potassium beryllium phosphate (KBePO₄) (Pna2₁) by r²SCAN → formation energy from the elements -2.7 eV/atom
magnesium imide (MgNH) (P6/m) by r²SCAN → position of the strongest infrared absorption band 431 1/cm, highest infrared intensity among the vibrational modes 224 km/mol, ΣI_IR 1302 km/mol, max. polar LO freq. 3440 1/cm
Mg2Mn3O8 (C2/m), at 600 K by r2SCAN+U → frequency at 50% cumulative lattice thermal conductivity 97 1/cm, frequency at 90% cumulative lattice thermal conductivity 240 1/cm
LaYV₂O₈ (I4̄m2) by r²SCAN (remark: signs depend on the cell's orientation) → second-harmonic generation coefficient d31 -0.58 pm/V
Cu₃NbTe₂S₂ (Cmm2) by r²SCAN → na 2.908, nb 2.702, nc 2.692
C₈HCsN₄O₂ (P1̄) by r2SCAN+SOC → Seebeck coefficient S (undoped, DOS scattering, 900 K) 970 μV/K
NaBa₂IO₆ (Fm3̄m) by r²SCAN → energy above hull (E_hull) 0.0 meV per atom, cohesive energy per atom 4.35 eV/atom, density 5.95 g/cm³, formation energy with SOC -1.995 eV/atom
Y₂Cr₂O₇ (I4₁/a) by r2SCAN+U → root mean square atomic displacement (Y, ∥ c, 298 K) 0.095 Å, root-mean-square displacement of yttrium perpendicular to the c axis at 298 K 0.097 Å, root mean square atomic displacement (Cr, ∥ c, 298 K) 0.065 Å, root-mean-square displacement of chromium perpendicular to the c axis at 298 K 0.065 Å, root mean square atomic displacement (O, ∥ c, 298 K) 0.074 Å, root-mean-square displacement of oxygen perpendicular to the c axis at 298 K 0.076 Å